Computed values

* Al₂IrMo₃Ta₂ (P4mm, no. 99): HISS DOS near EF (about ±0.2 eV) 0.458 states/eV per atom
* InSn₂ (Pnnm, no. 58), in the unit cell of AuSn₂: DFT (LDA) (remark: doubtful) DOS near EF (about ±0.2 eV) 0.583 states/eV per atom